Computed values

formula & space group & functional & energy of formation [eV per atom] & measured \\
\hline
Mg2Pd3P2 & C2/m & r²SCAN & -0.61 & - \\
monoclinic AlCaSr & #12 & r²SCAN & -0.16 & - \\
monoclinic AgCa$_2$P & #11 & r²SCAN & -0.83 & - \\
tetragonal GeVO$_4$ & #82 & r2SCAN+U & -2.04 & - \\
Eu2CdTl & Fm-3m & r²SCAN & -0.48 & - \\
monoclinic VCuSrTe$_3$ & #11 & r2SCAN+rVV10 & -0.88 & - \\
Cs2KGdBr6 & Fm-3m & r2SCAN+rVV10 & -2.09 & - \\
orthorhombic Sn$_4$In & #71 & r²SCAN & 0.19 & - \\
NaPb2OsO6 & P21/c & r²SCAN & -1.34 & - \\
tetragonal ZrMn$_2$Se$_4$ & #91 & r²SCAN & -1.17 & - \\
lawsonite (CaAl$_2$Si$_2$O$_7$(OH)$_2$·H$_2$O) & #62 & r²SCAN & -2.57 & CaAl2Si2O7(OH)2(H2O) (lawsonite, Cmcm): formation enthalpy -4879.1 kJ/mol, or -2.6615 eV/atom (single crystal) \\
A15 vanadium-gallium & - & r²SCAN & -0.25 & - \\